compound	symmetry	system	functional	remark	result
BS2	No. 14	-	DFT-r2SCAN	-	temperature coefficient of the valence band edge at room temperature (fixed lattice) 0.25 meV/K; zero-point renormalization of the valence band maximum at fixed lattice parameters 56 meV; VBM renormalization at room temperature without thermal expansion 117 meV
YVO4	No. 141	-	DFT-r2SCAN	-	relative change in cell parameter a (%) for a relative volume change of 1% 0.40; % change in c per 1% change in cell volume 0.21
Au2TeS	No. 8	hole carriers	r2SCAN + spin-orbit coupling	The undoped crystal's own electrons and holes change the coefficient by 10 μV/K or more up to 10²⁰ per cm³ at 300 K, up to 10²¹ at 600 K and up to 10²¹ at 900 K, and the second set's often at heavier doping and lower temperature too. Those values, of which some even have their sign reversed, hang on the overlap, and on giving electrons and holes the same relaxation time. r2SCAN can close a real gap. HSE06 gives these bands no gap	Seebeck coefficient (1e+18 cm⁻³ doping, 900 K) -18 μV K⁻¹; Seebeck coefficient (1e+19 cm⁻³ doping, 900 K) -16 μV K⁻¹; Seebeck coefficient (1e+20 cm⁻³ doping, 900 K) -2 μV K⁻¹; Seebeck coefficient (1e+21 cm⁻³ doping, 900 K) 67 μV K⁻¹
CdGa4Sb4Se	No. 160	hole carriers	r2SCAN + spin-orbit coupling	The undoped crystal's own electrons and holes change the coefficient by 10 μV/K or more up to 10¹⁸ per cm³ at 600 K and up to 10¹⁹ at 900 K, and the second set's often at heavier doping and lower temperature too. Those values, of which some even have their sign reversed, hang on the gap, and on giving electrons and holes the same relaxation time. r2SCAN usually makes a gap too narrow. HSE06 gives these bands a gap of 0.60 eV	Seebeck coefficient (1e+18 cm⁻³ doping, 300 K) 299 μV K⁻¹; Seebeck coefficient (1e+19 cm⁻³ doping, 300 K) 123 μV K⁻¹; Seebeck coefficient (1e+20 cm⁻³ doping, 300 K) 46 μV K⁻¹
Zn3MnSe4	No. 215	temperature: 300 K	DFT-r2SCAN	-	ω at 50% κph accumulation (100 nm grains) 61 cm-1; ω at 90% κph accumulation (100 nm grains) 126 cm-1
CsTiF4	No. 129	-	r2SCAN+U and HSE06	-	clamped-ion dielectric permittivity ε(∞) 2.29; lattice contribution to the static dielectric constant 5.75; optical refractive index 1.51; optical anisotropy Δn 0.024; reflectivity below the band gap 0.042; αel 7.43 Å³ per formula unit
CsTbS2	No. 194	hole carriers	r2SCAN + spin-orbit coupling	-	Seebeck coefficient (1e+18 cm⁻³ doping, 600 K) 683 μV K⁻¹; Seebeck coefficient (1e+19 cm⁻³ doping, 600 K) 485 μV K⁻¹; Seebeck coefficient (1e+20 cm⁻³ doping, 600 K) 292 μV K⁻¹; Seebeck coefficient (1e+21 cm⁻³ doping, 600 K) 131 μV K⁻¹
SnGeTe2	No. 160	-	HSE06 + spin-orbit coupling	-	intrinsic a-axis thermopower at room temperature 7 μV K⁻¹; intrinsic a-axis thermopower at 600 K -36 μV K⁻¹; intrinsic a-axis thermopower at 900 K -49 μV K⁻¹; intrinsic Scc(300 K) -195 μV K⁻¹; intrinsic Scc(600 K) -210 μV K⁻¹; intrinsic Scc(900 K) -206 μV K⁻¹